Calculated properties

compound & space group & system & method & remark & result \\
\hline
MgZn3S4 & P-43m & - & DFT-PBEsol & - & c44 40.07 GPa; Poisson's ratio ν_H in the Hill approximation 0.326; longitudinal acoustic velocity (polycrystalline average) 5.538 km s⁻¹; polycrystalline transverse sound velocity 2.815 km s⁻¹; elastic-constant Debye temperature T_D 345.9 K \\
RuCo3GeSi3 & R3 & - & PET-OMat-S (machine-learned potential) & - & c44 96.17 GPa; Poisson's ratio ν_H in the Hill approximation 0.293; longitudinal acoustic velocity (polycrystalline average) 6.515 km s⁻¹; polycrystalline transverse sound velocity 3.524 km s⁻¹; elastic-constant Debye temperature T_D 513.1 K \\
Cd3PbS3Se & P4/mmm & - & PET-OMat-S (machine-learned potential) & - & c44 24.16 GPa; Poisson's ratio ν_H in the Hill approximation 0.286; longitudinal acoustic velocity (polycrystalline average) 3.910 km s⁻¹; polycrystalline transverse sound velocity 2.140 km s⁻¹; elastic-constant Debye temperature T_D 249.1 K \\
AgNiSn & F-43m & - & DFT-PBEsol & - & c44 24.92 GPa; Poisson's ratio ν_H in the Hill approximation 0.388; longitudinal acoustic velocity (polycrystalline average) 4.080 km s⁻¹; polycrystalline transverse sound velocity 1.745 km s⁻¹; elastic-constant Debye temperature T_D 225.0 K \\
In5Ga2As7 & R3m & - & MACE-MPA-0 (machine-learned potential) & - & c44 19.53 GPa; Poisson's ratio ν_H in the Hill approximation 0.317; calculated Vickers hardness (empirical relation) 3.312 GPa; longitudinal acoustic velocity (polycrystalline average) 3.958 km s⁻¹; polycrystalline transverse sound velocity 2.049 km s⁻¹; elastic-constant Debye temperature T_D 224.6 K \\
NiGa4 & P3121 & - & SevenNet-l3i5 (machine-learned potential) & - & c44 15.59 GPa; Poisson's ratio ν_H in the Hill approximation 0.381; longitudinal acoustic velocity (polycrystalline average) 3.532 km s⁻¹; polycrystalline transverse sound velocity 1.547 km s⁻¹; elastic-constant Debye temperature T_D 204.7 K \\
WMo6 & I4/mmm & - & EAM (force field) & - & c44 118.2 GPa; Poisson's ratio ν_H in the Hill approximation 0.300; longitudinal acoustic velocity (polycrystalline average) 6.235 km s⁻¹; polycrystalline transverse sound velocity 3.333 km s⁻¹; elastic-constant Debye temperature T_D 442.6 K \\
Ag6Co & R-3 & - & EAM (force field) & - & c44 32.10 GPa; Poisson's ratio ν_H in the Hill approximation 0.353; longitudinal acoustic velocity (polycrystalline average) 4.000 km s⁻¹; polycrystalline transverse sound velocity 1.904 km s⁻¹; elastic-constant Debye temperature T_D 251.7 K \\
NbRh & P4/mmm & - & PET-OMat-S (machine-learned potential) & - & c44 99.31 GPa; Poisson's ratio ν_H in the Hill approximation 0.353; longitudinal acoustic velocity (polycrystalline average) 5.434 km s⁻¹; polycrystalline transverse sound velocity 2.592 km s⁻¹; elastic-constant Debye temperature T_D 344.4 K \\
Mn4Co8Pb3Si & R-3m & - & PET-OMat-S (machine-learned potential) & - & c44 66.70 GPa; Poisson's ratio ν_H in the Hill approximation 0.308; longitudinal acoustic velocity (polycrystalline average) 4.889 km s⁻¹; polycrystalline transverse sound velocity 2.575 km s⁻¹; elastic-constant Debye temperature T_D 361.0 K \\
ScPtNiGa & P63mc & - & PET-OMat-S (machine-learned potential) & - & c44 39.41 GPa; Poisson's ratio ν_H in the Hill approximation 0.343; longitudinal acoustic velocity (polycrystalline average) 4.419 km s⁻¹; polycrystalline transverse sound velocity 2.161 km s⁻¹; elastic-constant Debye temperature T_D 286.3 K \\
FeCoPt & P63/mmc & - & EAM (force field) & - & c44 24.09 GPa; Poisson's ratio ν_H in the Hill approximation 0.386; longitudinal acoustic velocity (polycrystalline average) 4.581 km s⁻¹; polycrystalline transverse sound velocity 1.976 km s⁻¹; elastic-constant Debye temperature T_D 291.7 K \\
PbHg3Te4 & I-42m & - & SevenNet-0 (machine-learned potential) & - & c44 9.72 GPa; Poisson's ratio ν_H in the Hill approximation 0.399; longitudinal acoustic velocity (polycrystalline average) 2.402 km s⁻¹; polycrystalline transverse sound velocity 0.983 km s⁻¹; elastic-constant Debye temperature T_D 97.16 K \\
CrAu3 & I4/mmm & - & SevenNet-l3i5 (machine-learned potential) & - & c44 23.72 GPa; Poisson's ratio ν_H in the Hill approximation 0.431; longitudinal acoustic velocity (polycrystalline average) 3.031 km s⁻¹; polycrystalline transverse sound velocity 1.057 km s⁻¹; elastic-constant Debye temperature T_D 137.8 K \\
Cd6HgTe7 & R3m & - & Stillinger-Weber (force field) & - & c44 17.31 GPa; Poisson's ratio ν_H in the Hill approximation 0.305; longitudinal acoustic velocity (polycrystalline average) 3.317 km s⁻¹; polycrystalline transverse sound velocity 1.756 km s⁻¹; elastic-constant Debye temperature T_D 180.5 K \\
NbNi4 & R-3m & - & PET-OMat-S (machine-learned potential) & - & c44 70.61 GPa; Poisson's ratio ν_H in the Hill approximation 0.366; longitudinal acoustic velocity (polycrystalline average) 5.309 km s⁻¹; polycrystalline transverse sound velocity 2.438 km s⁻¹; elastic-constant Debye temperature T_D 352.3 K \\
CsRb3Gd4S8 & R-3m & with the lattice vectors of CsRb3Gd4Se8 & MACE-MPA-0 (machine-learned potential) & - & c44 13.92 GPa; Poisson's ratio ν_H in the Hill approximation 0.183; longitudinal acoustic velocity (polycrystalline average) 3.517 km s⁻¹; polycrystalline transverse sound velocity 2.191 km s⁻¹; elastic-constant Debye temperature T_D 224.9 K \\
Fe4CoRh & F-43m & - & DFT-PBEsol & - & c44 132.0 GPa; largest local magnetic moment (spin contribution) 1.824 μB; Poisson's ratio ν_H in the Hill approximation 0.280; longitudinal acoustic velocity (polycrystalline average) 6.185 km s⁻¹; polycrystalline transverse sound velocity 3.418 km s⁻¹; elastic-constant Debye temperature T_D 504.6 K \\
Sc3Cu2Cd & P4/mmm & - & PET-OMAD-S (machine-learned potential) & - & c44 54.52 GPa; Poisson's ratio ν_H in the Hill approximation 0.293; longitudinal acoustic velocity (polycrystalline average) 4.826 km s⁻¹; polycrystalline transverse sound velocity 2.613 km s⁻¹; elastic-constant Debye temperature T_D 331.0 K \\
Ni4Zn5 & I4/mmm & - & PET-OMat-S (machine-learned potential) & - & c44 73.88 GPa; Poisson's ratio ν_H in the Hill approximation 0.345; longitudinal acoustic velocity (polycrystalline average) 4.776 km s⁻¹; polycrystalline transverse sound velocity 2.325 km s⁻¹; elastic-constant Debye temperature T_D 336.2 K \\
Mo5W4Al & P4/mmm & with the lattice vectors of Ta5W4Al & EAM (force field) & - & c44 89.45 GPa; Poisson's ratio ν_H in the Hill approximation 0.268; longitudinal acoustic velocity (polycrystalline average) 4.796 km s⁻¹; polycrystalline transverse sound velocity 2.700 km s⁻¹; elastic-constant Debye temperature T_D 347.3 K \\
NbSn3S7Se & R3m & - & MACE-MPA-0 (machine-learned potential) & - & c44 18.51 GPa; Poisson's ratio ν_H in the Hill approximation 0.260; longitudinal acoustic velocity (polycrystalline average) 3.949 km s⁻¹; polycrystalline transverse sound velocity 2.248 km s⁻¹; elastic-constant Debye temperature T_D 257.7 K \\
PuSi3 & Pm-3m & - & DFT-PBEsol & not the ground state & c44 92.98 GPa; largest local magnetic moment (spin contribution) 4.089 μB; Poisson's ratio ν_H in the Hill approximation 0.183; longitudinal acoustic velocity (polycrystalline average) 5.169 km s⁻¹; polycrystalline transverse sound velocity 3.219 km s⁻¹; elastic-constant Debye temperature T_D 420.5 K \\
Mn3Ir4 & I4/mmm & - & MACE-MPA-0 (machine-learned potential) & - & c44 137.9 GPa; Poisson's ratio ν_H in the Hill approximation 0.222; longitudinal acoustic velocity (polycrystalline average) 4.678 km s⁻¹; polycrystalline transverse sound velocity 2.796 km s⁻¹; elastic-constant Debye temperature T_D 389.5 K \\